First-principles data

crystal, space group, system, theory, remark, result
Sc4RhCu2In, R-3m, +1.5% shear strain between [0001] and [1-100], PBEsol, -, computed band gap Eg 0.0 eV
Ti5WCo4, P4/mmm, at 2.5 GPa, BLYP, -, average DOS within approximately ±0.2 eV of the Fermi level 1.043 states/eV per atom
C20H28F2O4, P21/c, -, rVV10, -, formation energy from the elements -0.3 eV/atom
Cd₅Be₃S₇Te, Cm, -3% axial strain in the [010] direction, r2SCAN, -, hole effective mass (harmonic mean over directions) 0.555 m0; strain energy Es 4.618 meV/atom; uniaxial stress σ (positive in tension) -2.186 GPa
WRh₃, I4/mmm, -, WC, doubtful: it includes the strain energy of another functional's geometry, formation energy from the elements -0.3 eV/atom
PtNi₄, I4/m, -, WC, -, total magnetic moment per atom 0.6 μ_B/atom
Na₂SiSe₃, Cmc2₁, -, PBEsol, -, ε(0) 7
Ti₃ZrO, Pm3̄m, -, PBEsol, without LO-TO splitting, maximum zone-center phonon frequency (no LO-TO splitting) 507 cm⁻¹
Co₂Ru₄Ni₆Cu₃, C2/m, -2.25% axial strain in the [010] direction, HSE06, "doubtful: the cells may be in different spin or electronic states, so their differences needn't come from the stated change", average DOS within approximately ±0.4 eV of the Fermi level 0.399 states/eV per atom; spin polarization around the Fermi energy 1.14 %; highest spin magnetic moment among all atomic sites 2.239 μB; strain energy Es 2.896 meV/atom; uniaxial stress σ (positive in tension) -7.567 GPa
MnPt4Zn, P4/mmm, -, PBEsol, not the ground state, lowest zone-center optical phonon frequency (negative if imaginary) 54.10 cm⁻¹
FeRh₂In₃, P4/mmm, -, r2SCAN, not the ground state, average volume per atom 16 Å^3/atom
Sc₂As₂Se₃Te₃, Pm, under 4 GPa, HSEsol, -, computed lowest direct band-gap energy E_dir 0.549 eV
Rb₃SbF₆, R3, "(0001) biaxial strain, ε = +1%", r2SCAN, doubtful, hole effective mass (harmonic mean over directions) 6.617 m0
Pb₂CdS₃, Amm2, -, HSE06, -, computed band gap Eg 1.2 eV
InGa₃Al₃As₇, R3m, "(0001) biaxial strain, ε = -2.25%", HSE06, -, average volume per atom 23 Å^3/atom
Ti2MnFePd2Al2, P-4m2, -, LDA, -, average volume per atom 13 Å^3/atom